Q: What does r2SCAN+rVV10 give for CuC3N7H2 [P2_1/c, #14]?
A: The incompressibility is 37 GPa.

Task: estimate the r2SCAN result for anti-K2NiF4-type Sr4Sb2O.
Answer: density 4.72 g cm⁻³, energy above the lowest-energy combination of other phases -72 meV atom⁻¹ and energy of cohesion 3.98 eV per atom

Task: estimate the RPA, on RPBE's structures result for the (0 0 1) face of Dy1 Pd6 Zr1 [P4/mmm, #123].
Answer: RPA adsorption energy of H -0.53 eV, ΔE_ads of CO at the RPA level -0.97 eV and ΔE_H* − ΔE_CO* at the RPA level 0.44 eV

Task: estimate the HSE06 result for Gd12Ta3VO28 [C2/m].
Answer: calculated E_gap 3.1 eV

Task: estimate the r2SCAN result for the (1 5 1) face of In3 N2 Sr7 [Cmmm, #65].
Answer: electron work function 3.0 eV

Task: estimate the r2SCAN+rVV10 result for Ir3 Te8 [R-3, #148].
Answer: formation energy -0.3 eV per atom

Task: estimate the r2SCAN+rVV10 result for the (2 0 1) face of N5 Zr8 [P-4m2, #115].
Answer: specific surface energy 2.3 J/m²

Q: What does r2SCAN give for the (2 3 0) face of As1 In1 Mg2 N4 [Pmn2_1, #31]?
A: The specific surface energy is 1.5 J/m².

Task: estimate the r2SCAN result for ZrCu [Cm] (remark: the magnetic order is undecided).
Answer: net magnetization 0.0 μ_B/atom

Task: estimate the PBEsol result for Al1 Ge3 Y2 [Pnma, #62].
Answer: density 5.73 g cm⁻³, energy above the lowest-energy combination of other phases 1 meV atom⁻¹ and DOS at the Fermi level 0.42 per eV per atom

Task: estimate the r2SCAN result for ordered Zr0.5Ti0.5S3 [Pm, #6].
Answer: ε_∞ (r2SCAN) 8.22

Q: What does r2SCAN give for Al4 Fe5 Mn1 [C2/m, #12]?
A: The net magnetization is 0.0 μ_B/atom.

Q: What does r2SCAN give for Ca7 Fe1 O88 Ta32 [C2, #5]?
A: The average volume per atom is 13 A^3/atom.

Task: estimate the the study of doping limits (r2SCAN+rVV10, against HSE06's band edges) result for ordered In0.875Al0.125As [F-43m, #216].
Answer: n-type doping limit below the CBM -0.97 eV, p-type doping limit above the VBM -0.44 eV and lower of the n-type and p-type doping limits -0.97 eV

Task: estimate the r2SCAN+rVV10 result for Y5Sb4Se [Immm].
Answer: G 44 GPa and Young's modulus (Y) 108 GPa

Task: estimate the r2SCAN result for interstitial Be in ZnHf3N2 [P63/mmc].
Answer: Be binding energy (one added atom) 1.28 eV, effective volume of one added beryllium atom 1.5 Å³ and change in total magnetic moment of the cell on adding one Be atom 0.00 μ_B

Task: estimate the r2SCAN result for the (1 2 3) face of Ga1 N4 P1 Zn2 [I-4, #82] (remark: may be polar).
Answer: specific surface energy 2.5 J/m²

Task: estimate the HSE06 result for Cd1 Mg2 Te3 [Cc, #9].
Answer: calculated E_gap 2.7 eV

Task: estimate the r2SCAN result for Cl1 S1 Sr1 [Cmce, #64].
Answer: average volume per atom 26 A^3/atom

Q: What does r2SCAN give for the (1 0 0) face of Be2 Mo1 Ta2 [P4/mbm, #127]?
A: The specific surface energy is 3.3 J/m².

Q: What does r2SCAN give for Cu2InAlS4 [I-4]?
A: The G is 32 GPa and the Young's modulus (Y) is 84 GPa.

Task: estimate the r2SCAN result for the (001) surface of Cu3Ag2 [P4/nmm].
Answer: r²SCAN adsorption energy of H2O -0.26 eV, r²SCAN adsorption energy of NH3 -0.38 eV and H2O adsorption energy minus NH3 adsorption energy with the r2SCAN meta-GGA functional 0.124 eV

Task: estimate the r2SCAN+U result for In11 O48 V1 W12 [Cmmm, #65].
Answer: density 8.24 g cm⁻³ and energy above the lowest-energy combination of other phases 2 meV atom⁻¹

Q: What does r2SCAN+rVV10 give for the (3 1 -1) face of Cu2 Ge1 S2 Te2 Zn1 [C2, #5] (remark: may be polar)?
A: The specific surface energy is 0.6 J/m².

Task: estimate the r2SCAN result for Hf1 Mg1 N2 [R-3m, #166] (spin-unpolarized).
Answer: average volume per atom 11 A^3/atom

Task: estimate the G0W0 with spin-orbit coupling result for Y4Bi8Ta3NbO28 [P2/m].
Answer: calculated E_gap 2.6 eV

Q: What does HSE06 give for PbTiO4 [I41/a]?
A: The calculated E_gap is 2.8 eV.

Task: estimate the r2SCAN+rVV10 result for N1 Ta1 Zr1 [P4/nmm, #129].
Answer: G 113 GPa and Young's modulus (Y) 291 GPa

Task: estimate the HSE06 result for K3 O8 Ta1 [I-42m, #121].
Answer: average volume per atom 16 A^3/atom

When Al2 O6 Sr3 (Pa-3) is measured, the band gap is 6.3 eV.
Task: estimate the G0W0 with the Bethe-Salpeter equation (from r2SCAN) result for Al2 O6 Sr3 [I4/mmm, #139] (remark: estimated for the indirect exciton, with the direct one at 3.92 eV).
Answer: calculated E_g^opt (G0W0+BSE) 3.73 eV

Q: What does r2SCAN give for Fe4 Ge2 Y1 [Pnnm, #58]?
A: The formation energy is -0.3 eV per atom.

Q: What does r2SCAN give for Ga2 O6 Sr3 [R-3c, #167]?
A: The incompressibility is 98 GPa.